{"compound": "amorphous SiO2 with 4.1 OH per nm²", "system": "reaction O-H* + Si2Cl6 → O-SiCl3* + SiHCl3, 1.45 nm² cell", "method": "ωB97M-V//r2SCAN+rVV10", "remark": "r2SCAN+rVV10 missed its lab check on barriers; a lower path may exist; one patch of a glass that a learned potential made; the slab has a lower form", "activation barrier relative to the adsorbed state [eV]": 1.78, "saddle-point energy relative to the isolated reactants [eV]": 0.94}
{"compound": "H-terminated Si(110)", "system": "reaction Ge2H6(g) + H* → GeH3* + GeH4(g) (exchange with a surface group; the molecule's Ge atom gives one of its own H atoms to the leaving group, and takes the surface's) at a surface Si atom, surface supercell of 1.25 nm²", "method": "ωB97M-V//r2SCAN+rVV10 with a CCSD(T) cluster correction", "remark": "not checked against measurements; a lower path may exist", "E_a from the adsorbed state [eV]": 1.66, "energy of the transition state above the separated reactants [eV]": 1.36, "ΔE‡_rev (adsorbed products) [eV]": 1.67, "ΔE‡_overall, largest rise from any state to a subsequent one, desorption step included [eV]": 1.66}